Calculated properties

When Mg2FeTaO6 (P21/m) is calculated with r2SCAN+U, the principal EFG component Vzz at the Fe site is -3.56 ×10²¹ V/m², the Fe quadrupolar asymmetry parameter ηQ is 0.39, the principal EFG component Vzz at the Ta site is 29.4 ×10²¹ V/m², the Ta quadrupolar asymmetry parameter ηQ is 0.13, the magnitude of the Ta quadrupole coupling constant is 2257 MHz and the highest pure quadrupole resonance frequency of tantalum is 483 MHz.
When ZnHgS2 (Pna21) is calculated with DFT-r2SCAN, the principal EFG component Vzz at the Zn site is 0.45 ×10²¹ V/m², the Zn quadrupolar asymmetry parameter ηQ is 0.29, the magnitude of the Zn quadrupole coupling constant is 1.33 MHz and the highest pure quadrupole resonance frequency of zinc is 0.393 MHz.